{"compound": "LiGeP", "space_group": "P3m1", "method": "GGA-PBEsol", "elastic Debye temperature θD [K]": 339.9}